DFT results

Ga2AsBi [P-4m2, no. 115], at 1 gigapascals; DFT (LDA); density of states within about 0.2 eV of the Fermi level: 0.396 states/eV per atom; mean Fermi velocity: 10.52 10⁵ m/s
RhGe (rhodium germanide) [Pm-3m, no. 221]; DFT (PBE); density of states within about 0.2 eV of the Fermi level: 1.179 states/eV per atom; mean Fermi velocity: 3.511 10⁵ m/s; elastic constant C11: 148.5 GPa; elastic constant C12: 189.3 GPa; elastic constant C44: 41.57 GPa
InAuSbCl [R3m, no. 160], at 1.5 gigapascals; DFT (PBE); lattice constant a: 4.233 Å; lattice constant c: 20.90 Å; density: 7.204 g/cm³; mean distance to the nearest neighbour: 2.805 Å; mean distance from the In site to its 6 nearest neighbours: 3.033 Å
fergusonite LaNbO4 [C2/c], +0.5% biaxial strain in the (010) plane; DFT (PBEsol); longest distance from Nb to its first shell of neighbours: 1.928 Å; strain normal to the (010) plane: -0.445 %